{"compound": "aqueous Sn–N bond cleavage by H2O2 (O–O bond intact) in the Sn(OH)3-NHSn(OH)3 cluster model of an oxidized tin nitride surface", "system": "3 further explicit waters, etchant at 1 mol/L, a path on which the metal first binds the new group", "method": "PBE0-D3(BJ)/SMD//B3LYP-D4", "remark": "this method missed its lab check; a lower path may exist; the metal has fewer neighbors than in many solids, so may react far more easily than its film; the metal may hold too few waters; ωB97M-V's barriers on metals are below measured ones; forms with a further bridge, which can be much lower, were left out", "Gibbs free energy of activation ΔG‡ at 25 °C for the greatest climb from the reactants or any previously reached minimum [kJ/mol]": 104.7, "log10 of the reaction rate per bond in 1/s from the Eyring equation at 25 °C with 1 M etchant": -5.6}